Simulation summary

When SrCuGaSi2 [I-4m2] is calculated with DFT (PBEsol), the average DOS within approximately ±0.2 eV of the Fermi level is 0.204 states/eV per atom.
We ran r2SCAN-L on YPt2Ga [P6_3/mmc] and found that its average DOS within approximately ±0.2 eV of the Fermi level is 0.509 states/eV per atom.
We ran HSE06 hybrid DFT on the (001) surface of MnGeO3 [C2/c] (10.3 Å film) (remark: not the ground state) and found that its surface energy per unit area is 0.98 J/m^2.
We ran rVV10 on Fe substituting for Ta (next to 5 Se and 1 Te) in Ta2W2Se7Te [Pm] (1 in 4) (remark: doubtful) and found that its total spin magnetic moment of the cell is 0.542 μB.
We ran HSE06 hybrid DFT on the SrAgCu(100) surface [I-4m2] (4.3 Å film) (remark: doubtful: it includes the strain energy of another functional's geometry) and found that its surface energy per unit area is 0.71 J/m^2.
We ran HSE06 hybrid DFT on the neutral Au vacancy (next to 8 Au, 1 Fe and 4 Ni) in FeNiAu2 [P4mm] (32-atom cell) (remark: doubtful) and found that its total spin magnetic moment of the cell is 33.15 μB.
When the (001) surface of Ca4PtAu [C2/c] (5.5 Å film) is calculated with HSE06 hybrid DFT, the average DOS within approximately ±0.2 eV of the Fermi level is 0.542 states/eV per atom.
When the rock-salt neptunium monoselenide(110) surface (6.0 Å film) is calculated with DFT (PBEsol), the average DOS within approximately ±0.2 eV of the Fermi level is 4.024 states/eV per atom, the spin polarization ratio near the Fermi energy is 88.87 % and the largest atomic spin magnetic moment is 3.783 μB.
We ran rVV10 on an isolated sheet of chromium thiochloride [P3m1] (3 layers) and found that its largest atomic spin magnetic moment is 2.939 μB, its E_MAE (easy axis > 0) is 0.020 meV per atom, its MCA energy per film area (positive: easy axis, negative: easy plane) is 0.286 mJ/m² and its orbital magnetic moment of the most magnetic element is -0.018 μB.
When an isolated sheet of MoReS4 [Cm] (1 layer) is calculated with rVV10, the ionization potential (IP) is 4.86 eV.
We ran r2SCAN meta-GGA on the VFeSb(10-10) surface [P6_3/mmc] (11.3 Å film) and found that its surface energy per unit area is 0.80 J/m^2.
When the (001) face of mcbirneyite (copper(II) orthovanadate) (6.1 Å film) is calculated with DFT (PBEsol) (remark: doubtful), the work function Φ is 6.71 eV.